compound; symmetry; system; method; density of states N(E) averaged over approximately E_F ± 0.2 eV [states/eV per atom]
MoCo2B4; Immm; +1.5% biaxial strain in the (010) plane; r2SCAN; 0.254
CInNb₂ MAX phase; -; +1.5% biaxial strain in the (11-20) plane, other dimensions held; optB86b-vdW; 0.478